First-principles data

crystal	space group	case	theory	remark	substitution energy [eV]
MoSSe	P-1	Mo-site In (In_{Mo}) (site 1 of 2), 1 in 8	SevenNet-0+D3(BJ) (machine-learned potential)	-	3.42
Al3CuHf2	R-3m	Al-site Si (Si_{Al}), 1 in 12	LDA	doubtful: it includes the strain energy of another functional's geometry	-0.48